First-principles data

Sc4ZrN5 (Immm) by r²SCAN => interband part of Im ε(ω) at a photon energy of 3 eV 5.1, interband part of Im ε(ω) at a photon energy of 5 eV 6.1
SrMg2Cd4 (I4/mmm) by r²SCAN => interband part of Im ε(ω) at a photon energy of 3 eV 8.2, interband part of Im ε(ω) at a photon energy of 5 eV 1.6
BaIn2As (P4mm) by r²SCAN+rVV10 => interband part of Im ε(ω) at a photon energy of 0.5 eV 0.04, interband part of Im ε(ω) at a photon energy of 0.75 eV 4.2, interband part of Im ε(ω) at a photon energy of 1 eV 14, interband part of Im ε(ω) at a photon energy of 1.25 eV 13, interband part of Im ε(ω) at a photon energy of 1.5 eV 13, interband part of Im ε(ω) at a photon energy of 2 eV 15
La7Ni3 (P63mc) by r²SCAN => interband part of Im ε(ω) at a photon energy of 3 eV 11, interband part of Im ε(ω) at a photon energy of 5 eV 5.1